DFT results

formula	space group	method	average Ca vibrational frequency ω<sub>av</sub> [cm⁻¹]	average S vibrational frequency ω<sub>av</sub> [cm⁻¹]	average O vibrational frequency ω<sub>av</sub> [cm⁻¹]
CaS<sub>3</sub>O<sub>10</sub>	P2<sub>1</sub>/c, #14	r2SCAN meta-GGA	192	666	515